DFT results

| compound | symmetry | system | theory | remark | result | lab value |
|---|---|---|---|---|---|---|
| TiAgAl2 | P4/mmm, no. 123 | - | r2SCAN | - | a-axis lattice constant 2.884 Å; c-axis lattice parameter 7.745 Å | - |
| SrCaTi2O6 | I-42m | (100) surface, 5.4 Å film | PBEsol | - | ionization potential 5.68 eV | - |
| GeHf3O8 | C2, no. 5 | neutral Hf vacancy defect (Vac_Hf) (site 1 of 2), 24-atom supercell, elemental reference states | PBE | doubtful | formation energy E_f 15.96 eV | - |
| Sc2ZnSiO6 | P21/c | neutral Si-on-Zn antisite, 40-atom cell | optB88-vdW | - | M_tot per cell 2 μ_B; largest on-site spin moment 0.244 μ_B | - |
| rock-salt YN(001) surface | Fm-3m, no. 225 | 17.2 Å thick layer | PBE | - | surface energy 0.99 J/m^2 | - |
| BiSb3Se3Te3 | Cm, no. 8 | - | PET-OMAD-S+D3(BJ) (machine-learned potential) | - | polycrystalline shear modulus in the Voigt-Reuss-Hill approximation 22.89 GPa; Hill Young's modulus EH 59.12 GPa; polycrystalline Poisson's ratio ν (Hill average) 0.291 | - |
| HfTiO4 | Pmn21, no. 31 | - | PBEsol | - | calculated minimum direct band gap 3.563 eV | - |
| SiGe(100) surface | Imm2, no. 44 | hydrogen-terminated film, 7.9 Å thick | PET-OMat-S (machine-learned potential) | - | surface formation energy with respect to the bulk and H2 molecules 0.167 J/m^2 | - |
| ZrPtSi2 | Pmc21, no. 26 | - | PET-OMat-S (machine-learned potential) | doubtful: it relaxed to a cell whose proportions differ from the given one's by over 8% | formation enthalpy -0.60 eV atom⁻¹ | - |
| rock-salt RbCl | Fm-3m | (001) surface, 9.8 Å film | LDA | - | ionization potential 6.26 eV | - |
| NbW2MoS8 | P3m1, no. 156 | - | LDA | doubtful | DOS within ~0.4 eV of EF 0.188 states/eV per atom | - |
| Ba2CaWO6 | I4/m, no. 87 | K substituting for Ba (K_Ba), site fraction 1/6 | r2SCAN | doubtful: it includes the strain energy of another functional's geometry | substitution energy 4.68 eV | - |
| L12 Co3Pt(111) surface | - | 4.2 Å thick layer | PBEsol | - | total magnetic moment per atom 1.42 μ_B/atom | - |
| MgCdSe2 | R3m, no. 160 | neutral Se-on-Mg antisite defect (Se_Mg), 28-atom supercell, elemental reference states | LDA | doubtful: it includes the strain energy of another functional's geometry | formation energy E_f 3.90 eV | - |
| FeGaCl6 | R3 | - | LDA | doubtful: the run may have ended in a false, metastable or unconverged electronic or spin state | largest on-site spin moment 0.922 μ_B | - |
| NiSi | Pmmn, no. 59 | - | r2SCAN | - | DOS within ~0.4 eV of EF 0.254 states/eV per atom | - |
| Ge3Sn3N8 | C2, no. 5 | neutral N vacancy defect (Vac_N) (site 3 of 4), 28-atom simulation cell | PBE+D3(BJ) | doubtful: the moment doesn't fit the electron count, so bands are partly filled on this k-mesh | M_tot per cell 0.629 μ_B; largest on-site spin moment 0.078 μ_B | - |
| 1T-TiSe2 | P-3m1 | sheet, 3 layers | LDA | - | cleavage energy Ecl 0.32 J/m^2 | - |
| IrCu6Al | P4/mmm, no. 123 | - | PBE | - | DOS within ~0.4 eV of EF 0.358 states/eV per atom | - |
| Sn3ZnO4 | Pm-3m | - | MACE-MPA-0 (machine-learned potential) | - | formation enthalpy -0.88 eV atom⁻¹ | - |
| MoP | P-6m2 | - | LDA | - | DOS within ~0.2 eV of EF 0.387 states/eV per atom; mean Fermi speed 6.262 10⁵ m/s | - |
| alpha-LiAlO2 | - | - | PBE0@PBE | - | calculated electronic band gap 8.73 eV | - |
| ferroelectric LiTaO3 | - | - | PBE | - | incompressibility 121 GPa | bulk modulus = 126.36 GPa (trigonal, 298 K, adiabatic, Hill average of single-crystal elastic constants) |
| CoCrS2Br2 | Pmm2, no. 25 | 2D sheet, 2L | rev-vdW-DF2 | doubtful | work function 5.84 eV | - |